DFT results

SnSiO4 (I41/amd) was studied in WC, where its electron effective mass m* equals 0.28 m_e. Within DFT-HSE06, Ti₂SrBaO₆ (Amm2) is found to have a calculated band gap of 3.31 eV. When Ba0.5Sr0.5TiO3 (alloy, Pm-3m) is measured, the optical gap is 3.2 eV (film, spin-coated at 8000 rpm on Si(100), annealed 850 C, reflectance Tauc plot).